Simulation summary

- NiPt4Co2Fe3 in Pmm2, #25: EAM (force field) arithmetic mean of the Voigt and Reuss shear moduli 50.65 GPa, Hill-averaged Young's modulus 139.9 GPa, Voigt-Reuss-Hill Poisson ratio ν_VRH 0.381, polycrystalline longitudinal sound velocity 4.196 km/s, speed of sound (shear waves, polycrystal) 1.839 km/s, Debye temperature ΘD from the average sound velocity 266.6 K
- CoCuSnBi in P3m1: SevenNet-l3i5 (machine-learned potential) arithmetic mean of the Voigt and Reuss shear moduli 19.23 GPa, Hill-averaged Young's modulus 53.91 GPa, second-order elastic constant C11 110.8 GPa, second-order elastic constant C12 92.97 GPa, second-order elastic constant C13 72.66 GPa, second-order elastic constant C33 127.2 GPa
- Al8Rh5CoMn2 in I4/mmm, #139: MACE-MPA-0 (machine-learned potential) arithmetic mean of the Voigt and Reuss shear moduli 93.02 GPa, Hill-averaged Young's modulus 231.2 GPa, ω_max(Γ) of the simulation cell 345.1 1/cm, mixing energy relative to MnCo3Al4 and MnRh3Al4 in the P4/mmm structure 9.143 meV atom⁻¹, Voigt-Reuss-Hill Poisson ratio ν_VRH 0.243, polycrystalline longitudinal sound velocity 6.215 km/s
- AgAl6 in I4/mmm: MACE-MPA-0 (machine-learned potential) arithmetic mean of the Voigt and Reuss shear moduli 24.76 GPa, Hill-averaged Young's modulus 67.73 GPa, second-order elastic constant C11 122.1 GPa, second-order elastic constant C12 68.26 GPa, second-order elastic constant C13 67.29 GPa, second-order elastic constant C33 118.5 GPa
- ordered CuCNSe0.5S0.5 in Cm, #8: PET-OMAD-S (machine-learned potential) arithmetic mean of the Voigt and Reuss shear moduli 15.92 GPa, Hill-averaged Young's modulus 43.10 GPa, ω_max(Γ) of the simulation cell 2177 1/cm, mixing energy relative to CuCNS and CuCNSe in the P63mc structure 1.230 meV atom⁻¹, Voigt-Reuss-Hill Poisson ratio ν_VRH 0.353, polycrystalline longitudinal sound velocity 4.554 km/s
- Cu4Au in Immm, #71: PET-OMat-S (machine-learned potential) arithmetic mean of the Voigt and Reuss shear moduli 38.39 GPa, Hill-averaged Young's modulus 105.6 GPa, Voigt-Reuss-Hill Poisson ratio ν_VRH 0.375, polycrystalline longitudinal sound velocity 4.097 km/s, speed of sound (shear waves, polycrystal) 1.833 km/s, Debye temperature ΘD from the average sound velocity 261.1 K
- Ni4Co2La3 in C2/m, #12: PET-OMat-S (machine-learned potential) arithmetic mean of the Voigt and Reuss shear moduli 30.01 GPa, Hill-averaged Young's modulus 80.60 GPa, Voigt-Reuss-Hill Poisson ratio ν_VRH 0.343, polycrystalline longitudinal sound velocity 4.101 km/s, speed of sound (shear waves, polycrystal) 2.005 km/s, Debye temperature ΘD from the average sound velocity 251.2 K
- AgZn7Pt in Fmm2, #42: PET-OMat-S (machine-learned potential) arithmetic mean of the Voigt and Reuss shear moduli 20.20 GPa, Hill-averaged Young's modulus 56.45 GPa, ω_max(Γ) of the simulation cell 179.4 1/cm, mixing energy relative to PtZn8 and PtAg8 in the I4/mmm structure -20.14 meV atom⁻¹, Voigt-Reuss-Hill Poisson ratio ν_VRH 0.397, polycrystalline longitudinal sound velocity 3.569 km/s
- ordered Hf0.5Ti1.5CN in P4mm, #99: SevenNet-l3i5 (machine-learned potential) arithmetic mean of the Voigt and Reuss shear moduli 160.8 GPa, Hill-averaged Young's modulus 399.1 GPa, second-order elastic constant C11 458.6 GPa, second-order elastic constant C12 174.4 GPa, second-order elastic constant C13 133.7 GPa, second-order elastic constant C33 509.5 GPa
- TlNa3I4 in Cmmm, #65: MACE-MPA-0 (machine-learned potential) arithmetic mean of the Voigt and Reuss shear moduli 6.89 GPa, Hill-averaged Young's modulus 17.88 GPa, Voigt-Reuss-Hill Poisson ratio ν_VRH 0.298
- CdHg3Te4 in I-42m: PET-MAD-S 1.6 (machine-learned potential) arithmetic mean of the Voigt and Reuss shear moduli 9.11 GPa, Hill-averaged Young's modulus 25.32 GPa, second-order elastic constant C11 44.23 GPa, second-order elastic constant C12 35.50 GPa, second-order elastic constant C13 35.59 GPa, second-order elastic constant C33 43.70 GPa
- AuNi7PdAgSr2 in P-6m2, #187: MACE-MPA-0 (machine-learned potential) arithmetic mean of the Voigt and Reuss shear moduli 47.27 GPa, Hill-averaged Young's modulus 122.0 GPa, second-order elastic constant C11 145.5 GPa, second-order elastic constant C12 60.16 GPa, second-order elastic constant C13 69.89 GPa, second-order elastic constant C33 194.7 GPa
- GaZn2Sc in P4/mmm, #123: MACE-MPA-0 (machine-learned potential) arithmetic mean of the Voigt and Reuss shear moduli 51.14 GPa, Hill-averaged Young's modulus 128.5 GPa, second-order elastic constant C11 145.4 GPa, second-order elastic constant C12 73.06 GPa, second-order elastic constant C13 56.44 GPa, second-order elastic constant C33 130.7 GPa
- TcRb2CsO4 in I-42m, #121: MACE-MPA-0 (machine-learned potential) arithmetic mean of the Voigt and Reuss shear moduli 6.10 GPa, Hill-averaged Young's modulus 16.80 GPa, second-order elastic constant C11 51.22 GPa, second-order elastic constant C12 17.16 GPa, second-order elastic constant C13 18.04 GPa, second-order elastic constant C33 19.97 GPa
- Ga2Mo3VC2 in P3m1, #156: PET-MAD-S 1.6 (machine-learned potential) arithmetic mean of the Voigt and Reuss shear moduli 84.61 GPa, Hill-averaged Young's modulus 218.0 GPa, second-order elastic constant C11 261.2 GPa, second-order elastic constant C12 102.3 GPa, second-order elastic constant C13 137.9 GPa, second-order elastic constant C33 268.8 GPa
- half-Heusler NiTiGe: r2SCAN meta-GGA arithmetic mean of the Voigt and Reuss shear moduli 94.22 GPa, Hill-averaged Young's modulus 236.2 GPa, second-order elastic constant C11 268.4 GPa, second-order elastic constant C12 105.5 GPa, second-order elastic constant C44 103.9 GPa, Voigt-Reuss-Hill Poisson ratio ν_VRH 0.254
- V2Mo13 in P-1: PET-OMAD-S (machine-learned potential) arithmetic mean of the Voigt and Reuss shear moduli 88.74 GPa, Hill-averaged Young's modulus 238.0 GPa, Voigt-Reuss-Hill Poisson ratio ν_VRH 0.341, polycrystalline longitudinal sound velocity 6.076 km/s, speed of sound (shear waves, polycrystal) 2.986 km/s, Debye temperature ΘD from the average sound velocity 404.7 K
- Pd2NiF8 in C2/m: MACE-MPA-0 (machine-learned potential) (remark: not the ground state) arithmetic mean of the Voigt and Reuss shear moduli 28.94 GPa, Hill-averaged Young's modulus 75.51 GPa, Voigt-Reuss-Hill Poisson ratio ν_VRH 0.304, polycrystalline longitudinal sound velocity 4.599 km/s, speed of sound (shear waves, polycrystal) 2.438 km/s, Debye temperature ΘD from the average sound velocity 343.9 K
- LaCaSr2Te4 in P2/m, #10: PET-OMAD-S (machine-learned potential) arithmetic mean of the Voigt and Reuss shear moduli 20.75 GPa, Hill-averaged Young's modulus 52.75 GPa, ω_max(Γ) of the simulation cell 170.8 1/cm, Voigt-Reuss-Hill Poisson ratio ν_VRH 0.271, polycrystalline longitudinal sound velocity 3.526 km/s, speed of sound (shear waves, polycrystal) 1.977 km/s
- Rb2KNb3O9 in P3m1: SevenNet-0+D3(BJ) (machine-learned potential) arithmetic mean of the Voigt and Reuss shear moduli 27.22 GPa, Hill-averaged Young's modulus 75.62 GPa, ω_max(Γ) of the simulation cell 852.1 1/cm, mixing energy relative to KNbO3 and RbNbO3 in the R3m structure 0.682 meV atom⁻¹, Voigt-Reuss-Hill Poisson ratio ν_VRH 0.389, polycrystalline longitudinal sound velocity 5.411 km/s
- Au8Pt in I4/mmm, #139: MACE-MPA-0 (machine-learned potential) arithmetic mean of the Voigt and Reuss shear moduli 24.38 GPa, Hill-averaged Young's modulus 69.29 GPa, second-order elastic constant C11 186.9 GPa, second-order elastic constant C12 117.6 GPa, second-order elastic constant C13 135.7 GPa, second-order elastic constant C33 166.2 GPa
- Al6SbPAs4 in Cm, #8: PET-OMAD-S (machine-learned potential) arithmetic mean of the Voigt and Reuss shear moduli 35.59 GPa, Hill-averaged Young's modulus 90.53 GPa, ω_max(Γ) of the simulation cell 396.1 1/cm, mixing energy relative to Al3PAs2 and Al3SbAs2 in the Imm2 structure 8.324 meV atom⁻¹, Voigt-Reuss-Hill Poisson ratio ν_VRH 0.272, empirically predicted hardness HV 5.374 GPa
- CdI2-type silicon(IV) sulfide: rVV10 arithmetic mean of the Voigt and Reuss shear moduli 29.61 GPa, Hill-averaged Young's modulus 73.11 GPa, second-order elastic constant C11 186.4 GPa, second-order elastic constant C12 43.76 GPa, second-order elastic constant C13 9.78 GPa, second-order elastic constant C33 37.95 GPa
- Rh3CoMg2Ca4 in C2, #5: MACE-MPA-0 (machine-learned potential) arithmetic mean of the Voigt and Reuss shear moduli 24.53 GPa, Hill-averaged Young's modulus 63.70 GPa, ω_max(Γ) of the simulation cell 266.5 1/cm, mixing energy relative to Ca2MgRh2 and Ca2MgCo2 in the Immm structure 8.857 meV atom⁻¹, Voigt-Reuss-Hill Poisson ratio ν_VRH 0.298, polycrystalline longitudinal sound velocity 4.435 km/s